Computed values

r2SCAN-D4//ωB97X-D3(BJ) gives the gas-phase dissociative ionization e⁻ + Sn(vinyl)3 → Sn(vinyl)2 + C2H3⁺ + 2 e⁻ (remark: not checked against measurements) a thermodynamic threshold energy at 0 K of 10.55 eV.
r2SCAN+rVV10 gives the etch step *MoF3 + *F → MoF4(g) (the Mo is an adatom, and takes F from the terrace) on Mo(110) whose terrace holds 8.0 F atoms per nm² (1.12 nm² surface cell) (remark: the open-shell product is less sure) a ΔZPE for the step to the separated products of -0.05 eV.
PBEsol + SOC + Boltzmann transport gives P-3m1 Pt2Al3(01-12) with a flat, clean surface (151 Å² surface supercell) (remark: the same calculation in r2SCAN missed its lab check on pure metals) a complement of the specularity parameter, 1 - p (0 for specular scattering) of 0.544, a (ρ_film − ρ0)·t/2 for a thick film with two identical surfaces, averaged over current directions of 16.23 μΩ cm nm, a (ρ − ρ_bulk)·d per surface of a thick film, current parallel to [2-1-10] of 2.62 μΩ cm nm, a (ρ − ρ_bulk)·d per surface of a thick film, current parallel to [01-1-1] of 30.18 μΩ cm nm, a fraction of drift momentum lost in electron scattering, 1 - p, before relaxation (0 if specular) of 0.523 and a surface-scattering contribution to the resistivity–thickness product per surface, thick-film limit, for fully diffuse scattering (p = 0) of 29.85 μΩ cm nm.
DFT (PBEsol) gives the band of the Si-O stretch of OH bonded to Si (mixed with the motion of the slab's own bonds; the higher in wavenumber of 2 such; one mode per cell) at the reacting site after the step O-H* + HfCp(NMe2)3 → O-Hf(C5H5)(NMe2)2* + HNMe2 on α-cristobalite SiO2(101) with 4.9 single silanols per nm² (1.6 nm² cell) (remark: not checked against measurements; the product may have lower forms; rough, from few k-points) an infrared intensity per cell, sum of the two in-plane polarizations of 150 km/mol.
r2SCAN+rVV10 predicts that a C atom (in a molecule with no bond to the surface; bonded to 2 H, O and C) of intact adsorbed EtOH on Si(100)-(2×1) with every dimer capped by one OH and one H, the OH groups aligned on one side of the row (adsorbate coverage of 0.85 per nm²) has a shortest C–H bond of 1.09 Å, a C-H bond length (max) of 1.10 Å, a bond length d(C-O) of 1.43 Å, a bond length d(C-C) of 1.51 Å and a height above the topmost non-hydrogen atom of the adsorbate-free surface of 1.3 Å.
r2SCAN-D4//PBE0-D3(BJ) predicts that the gas-phase reaction PBr3 → PBr2 + Br has an enthalpy of bond dissociation at 298 K of 249.1 kJ/mol.
DFT (PBEsol) predicts that diffusion of the interstitial N along the Σ5 (310)[001] symmetric tilt grain boundary in CsCl-type IrAl (remark: not checked against measurements) has an energy barrier to migration along [001] of 0.44 eV, an energy barrier to migration along [1-30] of 2.89 eV, a minimum migration barrier over directions, relative to the bulk value of -0.05 eV and a migration barrier in the easiest direction minus the bulk's, plus the segregation energy of -2.77 eV.
r2SCAN+rVV10 predicts that a C atom (in C6H19N2Si, which has no bond to the surface; bonded to 3 H and N; C-N 1.49 Å; one of 3 alike) of reacted SiMe2(NMe2)2 (turned into C6H19N2Si (with H from the slab, with no bond to the surface)) on 1 ML H(fcc)/Ru(0001) (adsorbate coverage of 0.99 per nm²) (remark: other products may be lower) has a bond length d(C-H) of 1.09 Å and a height above the topmost non-hydrogen atom of the adsorbate-free surface of 3.6 Å.
HSE06 ΔSCF on r2SCAN geometries gives Zr substituting for Si (Zr_Si) in beta-silicon nitride (space group P63/m, No. 176) (charge 0, atom: N with 3 Si at 1.76 to 1.77 Å and 1 Zr at 2.83 Å, 2.8 Å from the defect) (remark: such values missed their lab check) a nitrogen 1s core-electron binding energy minus its value at the same site in the defect-free lattice of 0.43 eV and a N 1s core-level binding energy shift relative to the average over N sites in the perfect crystal of 0.53 eV.
PBEsol ΔSCF on r2SCAN+rVV10 geometries predicts that an F atom (bonded to Si, and to Zn of the surface) of intact adsorbed SiF4 on clean surface of InGaZnO4 in the amorphous phase (adsorbate coverage of 0.86 per nm²) (remark: not checked against measurements; one small patch, and a learned potential made the glass) has a F 1s BE shift (reference: F attached to Si in SiF4 vapor) of -3.05 eV.
r2SCAN+rVV10 with HSE06 band edges gives Sb substituting for S (Sb_S) in wurtzite cadmium sulphide (remark: a further charge may be stable; this method missed its lab check) a most positive stable charge of 3 e and a lower limit of the stable charge states of -1 e.
HSE06 + Boltzmann transport with a constant mean free path gives orthorhombic iridium monosilicide (crystal structure from r2SCAN, cell edges b, a, c in order of increasing length) (remark: the same calculation in r2SCAN missed its lab check; the lattice has imaginary phonons at 295 K in one or more functionals; so anisotropic that a polycrystal's value can lie far from the mean) an ordinary Hall effect (OHE) coefficient in a weak a-axis magnetic field at 295 K (negative for electrons) of 5.67 ×10⁻¹⁰ m³/C, an ordinary RH (B ∥ b, B → 0, 295 K) of 6.58 ×10⁻¹⁰ m³/C, an ordinary Hall coefficient R0 in the low-field limit (T = 295 K, H ∥ c, negative for electrons) of 3.75 ×10⁻¹⁰ m³/C and a direction-averaged ordinary low-field Hall coefficient RH at 295 K (negative for electrons) of 5.33 ×10⁻¹⁰ m³/C.
DFT (PBEsol) predicts that a single Ru adatom at a B step (with a triangular microfacet) of Pt(111) has an adsorption energy difference between the foot of the step and the terrace (step minus terrace, negative if the step is favored) of -1.071 eV.
scalar-relativistic ωB97M-V gives an isolated pair of neutral Tc and Cd atoms (lowest electronic state found, classical scattering by the repulsive part of the potential, by centre-of-mass energy) (remark: not checked against measurements) a σm at 100 eV of 5.11 Å², a σm at 300 eV of 3.21 Å², a σm at 1000 eV of 1.84 Å² and a σm at 3000 eV of 1.01 Å².
DFT-LDA predicts that wurtzite Al0.67Sc0.33N alloyed with Ga at 8.33% of the cation sites (film orientation (0001), biaxial strain +2%, one Al28Sc16Ga4N48 SQS, switching path: uniform, via layered hexagonal) (remark: not checked against measurements) has a polarisation switching barrier of 87.7 meV per formula unit and a ΔE between final and initial polarization states, E_final − E_initial, with dopants kept on their original sites of 3.0 meV per formula unit.
HSE06 hybrid DFT gives an O vacancy with added H near the interface of orthorhombic Hf0.5Zr0.5O2(100) on amorphous SiO2 (0.3 Å into the orthorhombic Hf0.5Zr0.5O2 from interface 1) (remark: one site in one model; the passivant doesn't stay bonded at the defect; includes a wider rearrangement of the stack; its depth differs with its charge; not checked against measurements) a binding energy (positive if bound) relative to interstitial H 2.8 Å into the amorphous SiO2 (Fermi level at the VBM of orthorhombic Hf0.5Zr0.5O2) of 0.74 eV and a binding energy (positive if bound) relative to interstitial H 2.8 Å into the amorphous SiO2 (Fermi level at mid-gap of orthorhombic Hf0.5Zr0.5O2) of 0.74 eV.
HSE06 on r2SCAN+rVV10 geometries gives polar orthorhombic (Pca21) ZrO2 with Ca on 6.25% of the cation sites and compensating vacancies on 3.12% of the O sites (stress-free, one quasi-random Zr30Ca2O62 cell, uniform polarization reversal with the polar and spacer layers swapping roles) (remark: not checked against measurements; the polar phase is strongly distorted; includes an atom's hop to another site) a polarisation switching barrier of 31.4 meV per formula unit.
rev-vdW-DF2 gives MoO(NH)Cl3* + H* → MoO(NH)Cl2* + HCl* on the Mo/N-terminated β-Mo2N(001) surface (remark: this method missed its lab check; a much lower path may exist; only an estimate, as no saddle converged) an activation barrier from reactants adsorbed at infinite separation of 1.81 eV.
PBE0-D3(BJ)//ωB97X-D3(BJ) predicts that the gas-phase oxidative addition Ru(CO)3 + NH3 → RuH(NH2)(CO)3 (remark: the same calculation in ωB97M-V missed its lab check on activation energies) has a ΔH‡(298 K) relative to separated reactants on the singlet surface of -31.2 kJ/mol.
LAK on r2SCAN geometries predicts that an O atom (bonded to 1 In and 2 Ga; 3.25 Å from the defect) (the higher in coupling of 2 such) at an O vacancy (charge +2; the missing O was bonded to 2 In and 1 Ga; nearest metals Ga at 2.0 Å, In at 2.0 Å, In at 2.9 Å, In at 3.4 Å and Ga at 3.5 Å) in amorphous In-Ga-Zn oxide (In:Ga:Zn = 1:2:1) (remark: such values missed their lab check; a learned potential made the glass; includes a lasting rearrangement of the glass) has a ¹⁷O quadrupolar coupling constant C_Q of 5.90 MHz.
r2SCAN meta-GGA gives the Σ9 (221)[1-10] symmetric tilt grain boundary in rock-salt TiN a nearest-neighbor N-N distance (shortest) of 2.72 Å, a nearest-neighbor N-Ti distance (shortest) of 1.94 Å and a nearest-neighbor Ti-Ti distance (shortest) of 2.74 Å.
PBE0-D3(BJ)//ωB97X-D3(BJ) gives the gas-phase dissociation HiPr-fmd → (CH3)2CHNHCHNC(CH3)2 + H (parent molecule: N,N'-diisopropylformamidine) (remark: not checked against measurements) a bond dissociation energy at 0 K of 3.37 eV.
RPBE//r2SCAN+rVV10 predicts that the reaction Al* + BCl3(g) → [1 B in Al's place]* + AlCl3(g) at a top Al atom (originally bonded to 3 O) on bare α-Al2O3(0001) (1.37 nm² cell) (remark: not checked against measurements) has a reaction energy of the conversion of -1.92 eV.
r2SCAN meta-GGA predicts that a Cl interstitial (Cl_i) in copper (Cu) (space group Fm-3m, No. 225) (P_HCl = P_H2 = 1 bar, solid solution only, compounds not considered) (remark: not checked against measurements; the small cell strains the interstitial, raising its energy) has a base-10 logarithm of the solid solubility of chlorine at 100 °C in atoms per matrix atom of -73.2, a base-10 logarithm of the solid solubility of chlorine at 400 °C in atoms per matrix atom of -42.8 and a base-10 logarithm of the solid solubility of chlorine at 800 °C in atoms per matrix atom of -28.7.
r2SCAN+rVV10//rev-vdW-DF2 gives loss of one B atom from adsorbed BBB to the surface, forming B2* and B*, on Si-terminated TiSi2 (C54) (111) (remark: the same calculation in rev-vdW-DF2 missed its lab check; the surface itself rearranges; only an estimate, as no saddle converged) a forward barrier Ea,fwd, referenced to the adsorbed reactant of 0.61 eV.
PBEsol on r2SCAN+rVV10 geometries predicts that a SrTiO3/CaTiO3 superlattice (perovskite structure, (111) orientation) (repeated bilayers of 1 and 3 cation planes, free of stress, P21 symmetry, pseudocubic axes a, b, c from shortest to longest) (remark: not checked against measurements) has a mean Born dynamical charge of strontium in the a direction of 2.45 e, a mean Sr BEC along b of 2.50 e, an average Born effective charge of Sr along the c axis of 2.50 e, a mean Born dynamical charge of calcium in the a direction of 2.44 e, a mean Ca BEC along b of 2.48 e and an average Born effective charge of Ca along the c axis of 2.48 e.
rev-vdW-DF2//r2SCAN+rVV10 gives the reaction AsH3(g) → AsH2* + H* (dissociative adsorption; AsH2 goes to the Si atom and H to the Sb atom) at the two atoms of one dimer (bare Si and bare Sb) on bare Si(001)-2×1 surface (2.36 nm² surface cell) (remark: r2SCAN+rVV10 missed its lab check on barriers; a barrierless path may exist; a lower path may exist) a transition-state energy relative to the separated reactants of 0.30 eV and a reverse reaction barrier of 0.97 eV.
scalar-relativistic CCSD(T) gives a free pair of neutral strontium and tellurium atoms (lowest state found, head-on (180° c.m. scattering), c.m. energies) (remark: not checked against measurements) a distance of closest approach at 1000 eV of 0.700 Å and a distance of closest approach at 3000 eV of 0.492 Å.
ωB97M-V with measured sublimation enthalpies and rev-vdW-DF2's formation energy of the solid gives the reaction W((CH3)3CN)2(N(CH3)2)2(g) + 2 SiH3CH3(g) → WSi2(s) + 2 CH3C(CH2)CH3(g) + 2 CH3NCH2(g) + 2 HCN(g) + 7 H2(g) (remark: this method missed its lab check) a 298 K reaction enthalpy of 5.64 eV.
HSE06 on r2SCAN+rVV10 geometries gives an O vacancy at the 180° domain wall on (100) in polar orthorhombic (Pca2₁) Hf0.5Zr0.5O2 (DW with no tetragonal-mode reversal or polar-layer shift, alternating (001) cation planes, charge state +2, 4-coordinate O site at (0.25, 0.25, 0.25) of the nonpolar parent, 51 Å² of DW per defect, DW migration with O kept inside its cation tetrahedron) (remark: not checked against measurements; the periodic cell distorts the wall's potential step; the wall slides freely from some places; the fixed cell favours places midway through a step; depends on the cell's width; uncorrected for its images' field, which can attract the wall) an overall activation energy for the domain wall to cross the defect, easier direction of 0.792 eV and an overall barrier to wall passage through the defect, higher-barrier direction of 0.839 eV.
r2SCAN+rVV10 predicts that a Ruddlesden-Popper Sr4Ti3O10 supercell (2 f.u.) containing 1 Al and 1 Nb on the Ti sublattice (lowest arrangement found, stress-free, space group Cmmm) (remark: not checked against measurements) has an average distance from Sr to its bonded neighbors of 2.705 Å, a smallest nearest-neighbor distance around Sr of 2.472 Å, an effective co-ordination number of strontium of 10.3, a maximum Sr displacement from the ideal position of 0.04 Å, an average distance from Ti to its bonded neighbors of 1.949 Å and a smallest nearest-neighbor distance around Ti of 1.912 Å.
a collision-limit estimate on r2SCAN-D4//PBE0-D3(BJ) gives the gas-phase reaction Cr(CO)5(PEt3) → Cr(CO)5 + PEt3 (remark: not checked against measurements) an upper bound on log10(k∞/s⁻¹) at 200 °C of -3.9, an upper bound on log10(k∞/s⁻¹) at 300 °C of 0.3 and an upper bound on log10(k∞/s⁻¹) at 400 °C of 3.2.